Task: estimate the vdW-DF2 result for Sn2 Ta1 [P6422, #181] (remark: doubtful: it includes the strain energy of another functional's geometry).
Answer: formation energy per atom 0.6 eV per atom

Q: What does r2SCAN give for Fe2 Ge1 Ni9 [P4/mmm, #123]?
A: The total magnetic moment per atom is 1.0 μ_B/atom.

Task: estimate the MS0 result for Ba1 O6 P1 Rh1 [P-31c, #163] (remark: doubtful: it includes the strain energy of another functional's geometry).
Answer: formation energy per atom -1.9 eV per atom

Q: What does r2SCAN give for O12 Sn3 Sr1 Ti4 [Amm2, #38] (at p = 12 GPa) (remark: doubtful)?
A: The electron effective mass m* is 0.93 mₑ.

Task: estimate the HSE06 result for Ir1 Mo1 Ni1 [P21/m, #11] (under biaxial strain of -1.5% in the (001) plane).
Answer: average volume per atom 13 Å³ per atom

Task: estimate the PBEsol result for HfAgF6 [Fm-3m].
Answer: average volume per atom 18 Å³ per atom

Task: estimate the EAM (force field) result for Pt5Ni4Co [P4/mmm].
Answer: bulk elastic modulus 218 GPa

Task: estimate the SevenNet-0 (machine-learned potential) result for In6AlAs2P5 [Cm].
Answer: bulk elastic modulus 58 GPa